crystal; case; theory; remark; log10 θ_mol,eq (fractional, non-reactive) at 250 °C
amorphous SiO2 surface with an OH density of 4.1 nm⁻²; "dicarbonyl(cyclopentadienyl)(ethyl)ruthenium adsorbed on a full inhibitor layer of bis(dimethylamino)dimethylsilane (bound by SiMe2(NMe2)2 + H* → SiC4H12N* + C2H7N; 2.1 per nm²), less one molecule per cell,, 1.45 nm² cell, gas at 10 Pa"; transition-state theory on rev-vdW-DF2//r²SCAN+rVV10; "not checked against measurements; one patch of a glass that a learned potential made; the reference layer relaxed to a lower form; the slab has a lower form; with estimated vibrations"; -8.0
a-HfO2 with 6.7 F/nm²; "tricarbonyl(trimethylenemethane)ruthenium adsorbed on a full inhibitor layer of aniline (bound by aniline → aniline*; 3.3 per nm²), 1.19 nm² cell, gas at 10 Pa"; transition-state theory on rev-vdW-DF2//r²SCAN+rVV10; "not checked against measurements; one patch of a glass that a learned potential made; the slab has a lower form; with estimated vibrations"; -9.5
clean ruthenium (0001) surface; "tricarbonyl(trimethylenemethane)ruthenium adsorbed on a full inhibitor layer of butylsilane (bound by SiH3(nBu) → SiC4H10* + H2; 6.3 per nm²), 1.57 nm² cell, gas at 10 Pa"; transition-state theory on rev-vdW-DF2//r²SCAN+rVV10; "not checked against measurements; the reference layer relaxed to a lower form; with estimated vibrations"; -11.5
clean copper (111) surface; "(1-ethyl-1,4-cyclohexadiene)(ethylbenzene)ruthenium adsorbed on a full inhibitor layer of acetic acid (bound by AcOH → C2H3O2* + ½ H2; 6.7 per nm²), less one molecule per cell,, 1.48 nm² cell, gas at 10 Pa"; transition-state theory on optB88-vdW//r²SCAN+rVV10; "not checked against measurements; with estimated vibrations"; -7.7
bare (100) face of TiN; "bis(cyclopentadienyl)nickel adsorbed on a full inhibitor layer of aniline (bound by aniline → C6H6N* + ½ H2; 4.5 per nm²), 1.78 nm² cell, gas at 10 Pa"; transition-state theory on r²SCAN+rVV10; "not checked against measurements; its electronic state is in doubt; with estimated vibrations"; -8.8
β-Si3N4(0001) with 6.0 Si-H and 6.0 NH per nm²; (cyclopentadienyl)tris(dimethylamido)hafnium adsorbed, 1.50 nm² cell, gas at 10 Pa; transition-state theory on optB88-vdW//r²SCAN+rVV10; not checked against measurements; -6.7
wz-CoO(0001) with 5.7 bridging OH nm⁻², as a model of the native oxide on cobalt; "tricarbonyl(trimethylenemethane)ruthenium adsorbed on a full inhibitor layer of butanethiol (bound by BuSH + OH* → C4H9S* + H2O; 5.7 per nm²), less one molecule per cell,, 1.40 nm² cell, gas at 10 Pa"; transition-state theory on optB88-vdW//r²SCAN+rVV10; "not checked against measurements; this method nearly closes the oxide's gap; with estimated vibrations"; -8.1
OH-terminated a-WO3 (4.1 OH/nm²) as a model for tungsten native oxide; tetrakis(dimethylamido)molybdenum adsorbed, 1.46 nm² cell, gas at 10 Pa; transition-state theory on r²SCAN+rVV10; "not checked against measurements; one patch of a glass that a learned potential made"; -0.1